First-principles data

The reaction O-[C5H13O2Si]* + Hf(OtBu)4 → O-Hf(OtBu)3* + [C5H13O2Si]OtBu (Hf(OtBu)4 = tetrakis(tert-butoxo)hafnium) at a full inhibitor layer of trimethoxy(propyl)silane (bound by Si(nPr)(OMe)3 + H* → SiC5H13O2* + CH4O; 2.8 per nm²) on OH-terminated amorphous SiO$_{2}$ (4.1 OH nm⁻²) (1.45 nm² cell) was studied in r2SCAN+rVV10 (remark: not checked against measurements; from a constrained structure, not a true saddle; one patch of a glass that a learned potential made; the slab has a lower form), where its transition-state level, with the zero of energy at the separated reactants equals 4.25 eV and its surface reaction barrier starting from the adsorbed state equals 5.14 eV.